DFT results

* Ti2TaSb (space group P4/mmm): DFT (r2SCAN) intrinsic resistivity at 300 K 25 μΩ cm
* ZrNbAlC (space group P-6m2): DFT (PBEsol) intrinsic resistivity at 300 K 37 μΩ cm
* rhombohedral BTeTi2 (space group R-3m): DFT (r2SCAN) intrinsic resistivity at 300 K 38 μΩ cm
* tetragonal Cu3Mg4Rh (space group P4/mmm): DFT (PBEsol) intrinsic resistivity at 300 K 9 μΩ cm
* tetragonal Ge2IrNiPd2 (space group P-4m2): DFT (r2SCAN) intrinsic resistivity at 300 K 21 μΩ cm
* tetragonal Cu4Mo (space group I4/m): DFT (r2SCAN) intrinsic resistivity at 300 K 43 μΩ cm
* rhombohedral Al5Zn3 (space group R-3m): DFT (PBEsol) intrinsic resistivity at 300 K 5 μΩ cm
* orthorhombic LaPtRh (space group Imma): DFT (PBEsol) intrinsic resistivity at 300 K 37 μΩ cm
* Ag2CuAl (space group Imm2), on the lattice of Ag2CuIn: DFT (PBEsol) intrinsic resistivity at 300 K 9 μΩ cm
* Ti4CuInN2 (space group P-6m2): DFT (r2SCAN) intrinsic resistivity at 300 K 61 μΩ cm
* tetragonal NbZn (space group P4/mmm): DFT (r2SCAN) intrinsic resistivity at 300 K 12 μΩ cm
* tetragonal AgCa2Sr (space group P4mm): DFT (PBEsol) intrinsic resistivity at 300 K 19 μΩ cm